Calculated properties

| crystal | symmetry | system | method | result |
|---|---|---|---|---|
| HfPt2SSe5 | P3m1 | point defect Te(Se) (site 5 of 5), 1 in every 20 substituted | r2SCAN+D3(BJ) | cell length a 3.704 Å; c 16.91 Å; mean distance between the dopant and its 3 nearest neighbours 2.858 Å; relative change in mean atomic volume 0.781 % |
| HfTa2Ge2 | P4/mbm | Sb substituting for Ge, 1 in 12 | r2SCAN | cell length a 7.014 Å; c 3.531 Å; mean distance between the dopant and its 9 nearest neighbours 2.796 Å; relative change in mean atomic volume 1.716 % |